Simulation summary

At the transition-state theory on r²SCAN+rVV10 level, the reaction W-O + H2O → W-OH + H-O of one molecule with one W-O bond in amorphous WO3 (at one 1.83 Å bond picked as typical, with the attacked W bonded to 6 O, and the leaving O to 2 W at an angle of 112° to the bond) (remark: not checked against measurements; a learned potential made the glass; other bonds change too; its cells are open ones, with large voids; includes the molecule's move from another atom, where it may react more easily; the attacked bond doesn't fully break; no tunnelling or back reaction) shows a pre-exponential factor including the ZPE term at 25 °C (log10 of the value in s⁻¹) of 14.6, a pre-exponential factor including the ZPE term at 400 °C (log10 of the value in s⁻¹) of 13.9 and a pre-exponential factor including the ZPE term at 900 °C (log10 of the value in s⁻¹) of 13.7.
At the DFT-r2SCAN level, the V_Si–C complex in RhSi (rhodium silicide) in Pnma (5 Rh around C, vacancy creation plus C insertion, diamond and elemental Si reservoirs) (remark: not checked against measurements) shows a solution energy without ZPE correction of 4.21 eV.
At the PBEsol on r²SCAN geometries level, Mn diffusing by the vacancy mechanism in TiB2 (titanium boride) in P6/mmm (replacing titanium, with a titanium-site vacancy as its partner) shows a transition-state manganese magnetic moment of 1.50 Bohr magnetons.
According to LAK on r²SCAN geometries, a Ga atom (bonded to 5 O at 1.85 to 2.23 Å) in amorphous In-Ga-Zn oxide (In:Ga:Zn = 2:3:1) (defect-free, quenched sample 6) (remark: such values missed their lab check; a learned potential made the glass) has a nuclear quadrupole coupling constant C_Q of ⁷¹Ga of -20.8 MHz.
At the RPBE//rev-vdW-DF2 level, the reaction H2* → 2 H* on Ir(211) precovered with 2.2 (MeCp) per nm² (1.82 nm² cell) (remark: it may split as it lands; the barrier may be too high, as the path starts above the reactants' lowest state; the saddle is mainly another motion than the bond's breaking) shows an activation barrier relative to the adsorbed reactant of 0.86 eV.
According to DFT-r2SCAN, an O atom (bonded to 3 In; 3.20 Å from the defect) at interstitial H (charge -1; as H on metal; nearest metals In at 1.8 Å, In at 2.0 Å, In at 3.0 Å, In at 3.4 Å and Ga at 3.5 Å) in amorphous In-Ga-O with In:Ga = 2:1 (remark: such values missed their lab check; a learned potential made the glass; usually not the lowest form at this charge; includes a lasting rearrangement of the glass) has a nuclear quadrupole coupling constant C_Q of ¹⁷O of 5.14 MHz and an asymmetry η_Q of the quadrupole coupling tensor of 0.51.
At the rev-vdW-DF2 level, H atom transfer from adsorbed CHNH2 to the Al-terminated Ni2Al3(10-11) surface, leaving CNH2* (remark: this method missed its lab check) shows an activation barrier relative to the adsorbed reactant of 1.47 eV.
At the r²SCAN with a full core hole level, an O atom (neighbours In at 2.09 Å (which has 4 O), In at 2.15 Å (6 O), In at 2.16 Å (3 O); 2.3 Å from the defect) at an O vacancy (charge 0; the missing O was bonded to 2 In and 2 Zn; nearest metals In at 1.7 Å, Zn at 2.2 Å, In at 2.4 Å, Zn at 2.6 Å and Zn at 3.3 Å) in amorphous In-Zn oxide (In:Zn = 2:1) (1 eV broadening, energy scale calibrated to ZnO's measured peak) (remark: not checked against measurements; a learned potential made the glass) shows an O K-edge absorption intensity at the top of peak 1 of 4 (as a cross section) of 1.10 Mb, a σ_abs at O K-edge peak 2 of 4 of 0.60 Mb, an O K-edge NEXAFS cross section at the 3rd of 4 maxima of 0.52 Mb and a peak absorption cross section σ_peak at the oxygen K edge (4th peak out of 4) of 0.39 Mb.
At the DFT-r2SCAN level, the recoil ejection of SiCl from the surface of Si0.5Ge0.5(100)-(2×1), with one H on each dimer atom, then modified (H replaced by Cl: 6.5 per nm²) (kick along the outward normal to the group SiCl as a whole, which has 3 Si-Ge bonds to the surface and whose Si lies 2.03 Å below the highest atom, 1.22 nm² cell at 0 K) (remark: not checked against measurements) shows a rigid separation energy of neutral SiCl from the surface (no atoms relaxed) of 5.61 eV.
At the HSE06 on r²SCAN geometries level, a Zn atom (bonded to 5 O; to 6 O without the defect; 2.43 Å from the defect) at an O vacancy (charge +2; the missing O was bonded to 2 Ga and 1 Zn; nearest metals Zn at 2.4 Å, Ga at 2.5 Å, Ga at 2.8 Å, Ga at 2.9 Å and Zn at 3.3 Å) in amorphous Ga-Zn-O with Ga:Zn = 2:1 (remark: such values missed their lab check; a learned potential made the glass) shows an electric quadrupole interaction constant C_Q(⁶⁷Zn) of 27.0 MHz.
According to RPBE//r²SCAN+rVV10, the etch step CF3I(g) → CF3 (on 1 Si) + I (on 1 Si) (CF3I breaking its C-I bond) on adsorbate-free Si(111) 2×2 reconstruction with adatoms and rest atoms (1.54 nm² surface cell) (remark: not checked against measurements) has an activation energy from the adsorbed state of 0.44 eV, an energy of the transition state relative to the isolated reactants of 0.26 eV and a backward reaction barrier of 2.66 eV.
At the DFT-r2SCAN level, an isolated [100] nanowire with a diameter of 0.42 nm, made of intermetallic Nb3Al in Pm-3n (4 atoms per unit cell, composition AlNb3, T = 300 K, transport along the wire axis) (remark: not checked against measurements; another spin state competes) shows a ballistic conductance G_b with E_F shifted by -0.2 eV of 0.617 G₀, a ballistic conductance G_b with E_F shifted by -0.1 eV of 0.0185 G₀, a ballistic conductance G_b with E_F shifted by +0.1 eV of 0.0193 G₀ and a ballistic conductance G_b with E_F shifted by +0.2 eV of 0.635 G₀.
According to DD-PBE0 on HSE06 geometries, vanadium (V, which isn't a vacancy) on La's site in hexagonal La2O3 in P-3m1 (charge 0, spin 1, about C3v symmetry, nucleus: V with 4 O at 1.91 to 1.97 Å, part of the defect and with the most spin) (remark: not checked against measurements) has a quadrupole coupling constant e²qQ/h for ⁵¹V of 1.37 MHz.
According to DFT-HSE06, the F-F pair (F_O–F_O) in baddeleyite (ZrO2) (charge +1, spin 1/2, on the O site with 3 Zr at a mean 2.09 Å and the O site with 3 Zr at a mean 2.09 Å, about C1 symmetry, nucleus: Zr with 5 O at 2.11 to 2.20 Å and 2 F at 2.21 Å, with the most spin) (remark: hardly checked against measurements for such a metal; much of the isotropic part may be the PAW potential's error; the isotropic part is numerically unsure by about 3 MHz; the orbital term is left out, and may be large; the isotropic part lacks core polarization) has a ⁹¹Zr hyperfine interaction tensor eigenvalue closest to zero of 57.8 MHz, a zirconium-91 principal hyperfine coupling (intermediate in magnitude) of 91.5 MHz and a largest-magnitude principal value of the ⁹¹Zr hyperfine tensor of 111 MHz.
According to PBEsol ΔSCF on HSE06 geometries, a Zn atom (bonded to 3 O at 1.86 to 1.91 Å; 3.0 Å from the defect's centre; 1.6 Å into the amorphous InGaZn4O7 from the interface) at an O vacancy with added S (charge +6; 0.9 Å into the amorphous Al2O3 from the interface) in a stack of amorphous Al2O3 on amorphous InGaZn4O7 (remark: atoms' shifts narrowly missed their lab check; one small model of the interface; includes a wider rearrangement of the stack; an unsure alignment; atoms move off their sites; the passivant doesn't stay bonded at the defect) has a Zn 2p core-level shift relative to the same atom in the defect-free structure of 1.28 eV, an initial-state Zn 2p binding energy shift relative to the same atom in the defect-free structure of 1.58 eV and a core-hole screening contribution to the Zn 2p shift with respect to the same atom in the absence of the defect of -0.30 eV.
According to LC-ωPBE-D3(BJ)/SMD//B3LYP-D4 with no outer waters and a literature proton hydration energy, the reaction [Ag(C2H7NO)(H2O)]⁺(aq) ⇌ [Ag(C2H7NO)(OH)](aq) + H⁺(aq) (ligand, in any protonation state: ethanolamine) (remark: the same calculation in ωB97M-V/SMD missed its lab check; the method's mean absolute error on like measurements is 4.1 log units) has a pK_a at 25 °C of 12.6.